{"formula": "clean TiN(100) surface", "case": "ordered monolayer of the phosphonic acid C11H23O3P (R-PO(OH)2 → RPO3H* + ½ H2, R = undec-10-enyl), surface density 3.74 molecules per nm², 1 in each cell", "xc": "rev-vdW-DF2", "remark": "this kind of calculation missed its lab check; such tilts were far too large", "tilt of the tails from the surface normal [degrees]": 50}
{"formula": "clean tantalum (110) surface", "case": "ordered monolayer of the phosphonic acid C11H25O3P (R-PO(OH)2 → RPO3H* + ½ H2, R = undecyl), surface density 4.35 molecules per nm², 1 in each cell", "xc": "rev-vdW-DF2", "remark": "this kind of calculation missed its lab check; such tilts were far too large", "tilt of the tails from the surface normal [degrees]": 37}
{"formula": "clean nickel (111) surface", "case": "ordered monolayer of the phosphonic acid C11H26NO3P (R-PO(OH)2 → RPO3H* + ½ H2, R = 11-aminoundecyl), surface density 3.21 molecules per nm², 1 in each cell", "xc": "rev-vdW-DF2", "remark": "this kind of calculation missed its lab check; such tilts were far too large", "tilt of the tails from the surface normal [degrees]": 57}
{"formula": "bare tetragonal SrTiO3(001), SrO-ended", "case": "ordered monolayer of the phosphonic acid C10H6F17O3P (R-PO(OH)2 → RPO3H* + H*, R = 1H,1H,2H,2H-perfluorodecyl, H* on a surface anion), surface density 3.3 molecules per nm², 1 in each cell", "xc": "rev-vdW-DF2", "remark": "this kind of calculation missed its lab check; such tilts were far too large; protons moved, so the layer isn't quite the equation's product; includes a rearrangement of the surface", "tilt of the tails from the surface normal [degrees]": 32}
{"formula": "bare β-Ga2O3(010)", "case": "ordered monolayer of the phosphonic acid C12H27O3P (R-PO(OH)2 → RPO3H* + H*, R = dodecyl, H* on a surface anion), 1.46 molecules per nm², 1 per cell", "xc": "rev-vdW-DF2", "remark": "this kind of calculation missed its lab check; such tilts were far too large; protons moved, so the layer isn't quite the equation's product", "tilt of the tails from the surface normal [degrees]": 78}
{"formula": "clean copper (110) surface", "case": "ordered monolayer of the phosphonic acid C8H19O3P (R-PO(OH)2 → RPO3H* + ½ H2, R = octyl), surface density 3.72 molecules per nm², 1 in each cell", "xc": "rev-vdW-DF2", "remark": "this kind of calculation missed its lab check; such tilts were far too large", "tilt of the tails from the surface normal [degrees]": 50}
{"formula": "bare Al(111)", "case": "ordered monolayer of the alcohol C18H38O (R-OH → RO* + ½ H2, R = octadecyl), 4.84 molecules per nm², 1 per cell", "xc": "rev-vdW-DF2", "remark": "this kind of calculation missed its lab check; such tilts were far too large", "tilt of the tails from the surface normal [degrees]": 35}
{"formula": "bare Ru(0001)", "case": "ordered monolayer of the phosphonic acid C12H27O3P (R-PO(OH)2 → RPO3H* + ½ H2, R = dodecyl), 3.17 molecules per nm², 1 per cell", "xc": "rev-vdW-DF2", "remark": "this kind of calculation missed its lab check; such tilts were far too large", "tilt of the tails from the surface normal [degrees]": 53}
{"formula": "diamond(111) with complete H termination of the top C atoms, one H each", "case": "ordered monolayer of the alkyne C10H18 (C-H* + R-C≡CH → C-CH=CHR*, R = octyl), surface density 4.56 molecules per nm², 1 in each cell", "xc": "rev-vdW-DF2", "remark": "this kind of calculation missed its lab check; such tilts were far too large", "tilt of the tails from the surface normal [degrees]": 38}
{"formula": "bare Rh(111)", "case": "ordered monolayer of the carboxylic acid C9H18O2 (R-COOH → RCOO* + ½ H2, R = octyl), 5.36 molecules per nm², 1 per cell", "xc": "rev-vdW-DF2", "remark": "this kind of calculation missed its lab check; such tilts were far too large", "tilt of the tails from the surface normal [degrees]": 7}
{"formula": "bare rutile TiO2(110)", "case": "ordered monolayer of the phosphonic acid C11H25O3P (R-PO(OH)2 → RPO3H* + H*, R = undecyl, H* on a surface anion), surface density 2.61 molecules per nm², 1 in each cell", "xc": "rev-vdW-DF2", "remark": "this kind of calculation missed its lab check; sensitive to the slab's thickness; such tilts were far too large", "tilt of the tails from the surface normal [degrees]": 62}
{"formula": "clean rhenium (0001) surface", "case": "ordered monolayer of the carboxylic acid C5H10O2 (R-COOH → RCOO* + ½ H2, R = butyl), surface density 3.81 molecules per nm², 1 in each cell", "xc": "rev-vdW-DF2", "remark": "this kind of calculation missed its lab check; such tilts were far too large", "tilt of the tails from the surface normal [degrees]": 74}
{"formula": "clean platinum (111) surface", "case": "ordered monolayer of the alkyne C14H26 (R-C≡CH → RCC* + ½ H2, R = dodecyl), surface density 5 molecules per nm², 1 in each cell", "xc": "rev-vdW-DF2", "remark": "this kind of calculation missed its lab check; such tilts were far too large", "tilt of the tails from the surface normal [degrees]": 34}
{"formula": "clean gold (111) surface", "case": "ordered monolayer of the carboxylic acid C13H23F3O2 (R-COOH → RCOO* + ½ H2, R = 12,12,12-trifluorododecyl), surface density 3.43 molecules per nm², 1 in each cell", "xc": "rev-vdW-DF2", "remark": "this kind of calculation missed its lab check; such tilts were far too large; without the herringbone reconstruction", "tilt of the tails from the surface normal [degrees]": 51}
{"formula": "bare TiC(100)", "case": "ordered monolayer of the carboxylic acid C9H18O2 (R-COOH → RCOO* + ½ H2, R = octyl), 3.57 molecules per nm², 1 per cell", "xc": "rev-vdW-DF2", "remark": "this kind of calculation missed its lab check; such tilts were far too large", "tilt of the tails from the surface normal [degrees]": 51}
{"formula": "bare monoclinic WO3(001) substrate", "case": "ordered monolayer of the carboxylic acid C7HF5O2 (R-COOH → RCOO* + H*, R = pentafluorophenyl, H* on a surface anion), surface density 1.84 molecules per nm², 1 in each cell", "xc": "rev-vdW-DF2", "remark": "this kind of calculation missed its lab check; such tilts were far too large; protons moved, so the layer isn't quite the equation's product", "tilt of the tails from the surface normal [degrees]": 54}